DFT results

r2SCAN gives a neutral native silicon interstitial in Ge5 Si3 in P-43m (supercell of 32 atoms) a largest host-atom relaxation distance of 0.094 Å.
r2SCAN predicts that a neutral hydrogen interstitial in α-WO3 in P4/ncc (supercell of 32 atoms) has a largest host-atom relaxation distance of 0.388 Å.